First-principles data

AgMnSe2 (10-10) (P-3m1), 9.8 Å thick film / optB88-vdW / vacuum work function: 5.38 eV
beryllium diphosphide (C2/c), vanadium incorporated on the phosphorus sublattice (site 1 of 5), 1 of 16 replaced / DFT (LDA) (remark: doubtful: the moment doesn't fit the electron count, so bands are partly filled on this k-mesh) / total magnetic moment per cell: 3.783 μB / maximum atom-resolved spin moment: 2.475 μB
In5Ga3Se4S4 (P1), Br substituting for Se (site 2 of 4), 1 in 8 / HSE06+D3(BJ) (remark: doubtful: it includes the strain energy of another functional's geometry) / substitution energy: 1.27 eV
Cs2CuMnCl6 (I4/mmm) / EV93 / maximum atom-resolved spin moment: 4.124 μB
CaMgTi2O6 (R3), neutral calcium vacancy, relative to the pure elements, supercell of 40 atoms / SCAN (remark: doubtful: it includes the strain energy of another functional's geometry) / E_f: 10.13 eV
MgCu2SiS2Se2 (Fmm2) / DFT-PBEsol / directional harmonic mean hole mass ⟨1/mh*⟩⁻¹: 0.463 mₑ / GH: 26.93 GPa / Young's modulus E in the Hill approximation: 72.16 GPa / νH: 0.340 / longitudinal wave velocity of the polycrystalline aggregate: 5.135 km/s
potassium dithiomolybdate (C2/c), antimony incorporated on the sulfur sublattice, 1 of 8 replaced / SOGGA (remark: doubtful: it includes the strain energy of another functional's geometry) / substitution energy: 2.95 eV
Fe5Si (11-20) (P-3m1), 5.9 Å thick film / DFT-PBEsol / average distance from each atom to its closest neighbor: 2.382 Å / height difference between the highest and lowest nuclei in the film: 3.988 Å / smallest interatomic separation: 2.371 Å
pyrite-type PdN2 (Pa-3), Al substituting for Pd, 1 in 16 / DFT-PBEsol (remark: doubtful) / substitution energy: -2.23 eV
MgSc5Pt4 (P4/mmm) / hybrid DFT (HSE06) / theoretical energy gap: 0.00 eV
HfPdSi (10-10) (P-62m), 7.6 Å thick film / DFT-PBEsol / surface energy γ: 2.18 J m⁻²
MoIrO6 (P4/mnc), osmium incorporated on the iridium sublattice, 1 of 4 replaced / MS-PBEl / electronic density of states near the Fermi level (within about 0.4 eV): 0.342 states/eV per atom
PdNb2S2Se4 (C2/m), isolated sheet, 2 monolayers / rVV10 / energy of cleavage: 0.48 J m⁻²
TiMoTe4 (P-3m1) / hybrid DFT (HSE06) / electronic density of states near the Fermi level (within about 0.4 eV): 0.128 states/eV per atom
TaNiGe (Pnma), (001) surface, 3.6 Å film / HSEsol (remark: doubtful: it includes the strain energy of another functional's geometry) / surface energy γ: 2.56 J m⁻²
dysprosium vanadate (110) (I4_1/amd), 7.6 Å thick film / DFT-PBEsol / vacuum work function: 5.86 eV